| Crystal | Space group | Method | Energy separation between the highest and second-highest valence bands at the VBM k-point [eV] |
|---|---|---|---|
| tetragonal Ga<sub>2</sub>GeTe | I-42d | a calculation of effective masses (r²SCAN on HSE06's structure, without spin-orbit coupling) | 0.00 |
| tetragonal CdGaAlSe<sub>4</sub> | I-4 | a calculation of effective masses (r²SCAN on HSE06's structure, without spin-orbit coupling) | 0.00 |
| Zn8Se7S | F-43m | a calculation of effective masses (r²SCAN on HSE06's structure, without spin-orbit coupling) | 0.00 |
| CsZr2(AsO4)3 | R-3c | a calculation of effective masses (r²SCAN on HSE06's structure, without spin-orbit coupling) | 0.09 |